Computed values

According to HSE06, an N vacancy near the interface of Si3N4 on the polar faces of Al0.25Ga0.75N (3.3 Å into the Al0.25Ga0.75N from interface 2, the N face, (000-1), of Al0.25Ga0.75N against Si3N4, at a site bonded to 1 Al + 3 Ga) (remark: one site in one model; a metastable level; this method missed its lab check) has a thermodynamic charge-state transition energy (+2/+1) from the valence band top of Al$_{0.25}$Ga$_{0.75}$N of 0.83 eV, a distance below the Al$_{0.25}$Ga$_{0.75}$N CBM of the Fermi level at which charge states +2 and +1 have equal formation energy of 2.89 eV, a (+2/+1) charge transition level above the a-Si$_3$N$_4$ VBM of 0.39 eV, an E$_{CBM}$(a-Si$_3$N$_4$) − ε(+2/+1) of 4.06 eV, a thermodynamic charge-state transition energy (+1/0) from the valence band top of Al$_{0.25}$Ga$_{0.75}$N of 3.25 eV and a distance below the Al$_{0.25}$Ga$_{0.75}$N CBM of the Fermi level at which charge states +1 and 0 have equal formation energy of 0.47 eV.